DFT results

monoclinic SrRh3As2 (space group C2/m, #12); r²SCAN; Sr 4d contribution to N(EF) in states per eV per Sr atom 0.21; Rh 4d contribution to N(EF) in states per eV per Rh atom 0.54; As 4s contribution to N(EF) in states per eV per As atom 0.020; As 4p contribution to N(EF) in states per eV per As atom 0.26
orthorhombic Fe2CoSnC (space group Cmmm, #65); r²SCAN; iron electric field gradient (Vzz) -8.55 ×10²¹ V/m²; asymmetry parameter of the electric field gradient at Fe 0.24; cobalt electric field gradient (Vzz) -0.88 ×10²¹ V/m²; asymmetry parameter of the electric field gradient at Co 0.75; magnitude of e²qQ/h at the Co site 8.91 MHz; highest ν_NQR(Co) 1.80 MHz